Simulation summary

crystal, space group, case, method, remark, result
Cd3PAs, P-6m2, -, optB88-vdW, -, D(E) averaged from about 0.2 eV below to about 0.2 eV above EF 0.122 states/eV per atom
rhombohedral Cu6Pt, No. 166, -3% biaxial strain in the (0001) plane, GFN1-xTB (tight binding), -, strain energy 10.33 meV atom⁻¹; mean biaxial stress (tension positive) -4.271 GPa
orthorhombic Al2YN3, No. 36, -2% uniaxial strain along [010], PBEsol, -, mean atomic volume 12.3 Å³/atom
monoclinic GaScY6N8, No. 12, -, PBEsol, doubtful: the gap is so narrow that the bands may be inverted, effective mass of electrons 0.19 mₑ